First-principles data

Compound & Space group & System & Method & Remark & Result \\
\hline
Al3V2 & C2/m & neutral Al-on-vanadium antisite, 30-atom cell & mBEEF & - & density of states within about 0.4 eV of the Fermi energy 0.453 states/eV per atom \\
Ag2Pd5Nb & I4/mmm & In substituting for Pd (next to 4 Ag, 2 Nb and 6 Pd), 1 in 20 & DFT (PBEsol) & doubtful: it relaxed to a cell whose proportions differ from the given one's by over 8% & density of states within about 0.4 eV of the Fermi energy 0.495 states/eV per atom \\
CoW3B3 & Cmcm & - & DFT (PBEsol) & - & density of states within about 0.4 eV of the Fermi energy 0.425 states/eV per atom \\
NbRu3Ni2Al4 & Amm2 & neutral Nb vacancy, 40-atom cell & OFR2 & - & density of states within about 0.4 eV of the Fermi energy 0.336 states/eV per atom \\
TaHf3S4Se4 & Cm & neutral Se-on-S antisite (site 2 of 4), 24-atom cell & rev-vdW-DF2 & - & density of states within about 0.4 eV of the Fermi energy 0.284 states/eV per atom \\
Ni2PdRhGe2 & P4mm & neutral Pd-on-Ge antisite (next to 4 Ni, 4 Pd and 1 Rh), 24-atom cell & HISS & - & density of states within about 0.4 eV of the Fermi energy 0.428 states/eV per atom \\
NbScB3 & Cmcm & neutral B-site vacancy (site 1 of 3), 50-atom cell & r2SCAN meta-GGA & - & density of states within about 0.4 eV of the Fermi energy 0.301 states/eV per atom \\
Sc12TiIn3 & P4/mmm & - & r2SCAN meta-GGA & - & density of states within about 0.4 eV of the Fermi energy 1.356 states/eV per atom \\
η-Ta2N3 & - & - & r2SCAN meta-GGA & doubtful: the cell's symmetry or starting geometry may have kept it from a lower structure & density of states within about 0.4 eV of the Fermi energy 0.270 states/eV per atom \\
In3CuAgAu & C2/m & neutral Cu-site vacancy, 36-atom cell & HSE12s & - & density of states within about 0.4 eV of the Fermi energy 0.300 states/eV per atom \\
In6YLa & P4/mmm & - & HSE06 hybrid DFT & - & density of states within about 0.4 eV of the Fermi energy 0.388 states/eV per atom \\
MgPd4Zn2Ga & P4/mmm & neutral Ga-on-Zn antisite (next to 4 Mg and 8 Pd), 32-atom cell & DFT (PBEsol) & - & density of states within about 0.4 eV of the Fermi energy 0.309 states/eV per atom \\
SnAg3 & P6_3/mmc & neutral Sn-on-Ag antisite, 24-atom cell & r2SCAN meta-GGA & - & density of states within about 0.4 eV of the Fermi energy 0.262 states/eV per atom \\
Co9WNb2 & P4/mmm & - & DFT (PBEsol) & - & density of states within about 0.4 eV of the Fermi energy 0.960 states/eV per atom \\
β-U2N3 & - & S substituting for N (4-fold site), 1 in 18 & DFT (PBEsol) & - & density of states within about 0.4 eV of the Fermi energy 1.355 states/eV per atom; spin polarisation in the vicinity of the Fermi level 58.05 %; total magnetic moment per cell 18.84 Bohr magnetons; largest atomic spin magnetic moment 1.280 Bohr magnetons \\
Cu3Co11 & P-6m2 & - & r2SCAN meta-GGA & - & density of states within about 0.4 eV of the Fermi energy 0.747 states/eV per atom; spin polarisation in the vicinity of the Fermi level -64.21 %; largest atomic spin magnetic moment 1.892 Bohr magnetons \\
ZnIrSr2 & R3m & La substituting for Sr (site 1 of 2), 1 in 14 & HSE06 hybrid DFT & - & density of states within about 0.4 eV of the Fermi energy 0.511 states/eV per atom \\
GaNi6Ta & P4/mmm & W substituting for Ta, 1 in 4 & r2SCAN meta-GGA & doubtful: the average over energy may be far from the value at the Fermi level itself, and can even change the other way & density of states within about 0.4 eV of the Fermi energy 0.425 states/eV per atom \\
AgPdO3 & Cmmm & neutral Pd-on-Ag antisite (8-fold site), 30-atom cell & r2SCAN meta-GGA & doubtful: the average over energy may be far from the value at the Fermi level itself, and can even change the other way & density of states within about 0.4 eV of the Fermi energy 0.398 states/eV per atom \\
Zn3Sr & Pmmn & Mg substituting for Zn (site 1 of 2), 16.7% Mg & HSE03 & - & density of states within about 0.4 eV of the Fermi energy 0.469 states/eV per atom \\
Al2GaN2As & P3m1 & neutral N-site vacancy (site 1 of 4), 48-atom cell & BEEF-vdW & - & density of states within about 0.4 eV of the Fermi energy 0.145 states/eV per atom \\
AuSc4SeS2 & P2/m & - & AM05 & - & density of states within about 0.4 eV of the Fermi energy 0.589 states/eV per atom \\
CePtSi & I41md & As substituting for Si, 25% As & DFT (PBEsol) & doubtful: the average over energy may be far from the value at the Fermi level itself, and can even change the other way & density of states within about 0.4 eV of the Fermi energy 2.918 states/eV per atom \\
In5RhSc & P4/mmm & neutral interstitial H, 28-atom cell & DFT (PBEsol) & - & density of states within about 0.4 eV of the Fermi energy 0.346 states/eV per atom \\
Ni4CoSi10 & C2/m & neutral Co-on-Si antisite (site 1 of 5), 45-atom cell & HSE06 hybrid DFT & - & density of states within about 0.4 eV of the Fermi energy 0.182 states/eV per atom \\
W2TiMoS8 & P3m1 & Sb substituting for Mo, 1 in 4 & DFT-LDA & - & density of states within about 0.4 eV of the Fermi energy 0.219 states/eV per atom \\
VNb7 & I4/mmm & neutral Nb-site vacancy (next to 13 Nb and 1 V), 32-atom cell & vdW-DF2 & - & density of states within about 0.4 eV of the Fermi energy 1.436 states/eV per atom \\
CoRhScSi2 & I-4m2 & neutral Si-on-Co antisite, 25-atom cell & WC & - & density of states within about 0.4 eV of the Fermi energy 0.513 states/eV per atom \\
SnTi3H & Pm-3m & neutral Sn-on-Ti antisite, 35-atom cell & optB88-vdW & - & density of states within about 0.4 eV of the Fermi energy 0.931 states/eV per atom \\
AgPd2B & R3m & neutral Pd-site vacancy (site 2 of 2), 28-atom cell & DFT (PBEsol) & - & density of states within about 0.4 eV of the Fermi energy 0.259 states/eV per atom \\
Al4Pt3TiY2 & P-4m2 & - & HSE06 hybrid DFT & - & density of states within about 0.4 eV of the Fermi energy 0.547 states/eV per atom \\
Al2CoLaMg & P4/mmm & Ni substituting for Co, 1 in 8 & AM05 & - & density of states within about 0.4 eV of the Fermi energy 0.434 states/eV per atom \\